Simulation summary

TASK on r2SCAN+rVV10 geometries run on 2H-MoSe2 (P63/mmc) with N on 6.25% of the Se sites (2.0×10²¹ cm⁻³), bulk layered crystal, periodic array of neutral dopants, at the undoped r2SCAN+rVV10 lattice, no spin-orbit coupling (remark: not checked against measurements; its carriers are neither clearly free nor bound) finished: shift of the conduction band minimum on doping, referenced to the host atomic cores = 0.130 eV, fraction of spectral weight preserved at the conduction band edge = 81 %, percentage contribution of nitrogen to the conduction band minimum (CBM) = 0.5 %
DFT (r2SCAN) run on ZnO:Se (P63mc, [Se] = 2.6×10²¹ cm⁻³, 6.25% of O sites), periodically repeated neutral dopants, lattice constants fixed at the undoped r2SCAN values, no SOC (remark: not checked against measurements) finished: shift of the conduction band minimum on doping, referenced to the host atomic cores = 0.179 eV, fraction of spectral weight preserved at the conduction band edge = 92 %, percentage contribution of selenium to the conduction band minimum (CBM) = 2.4 %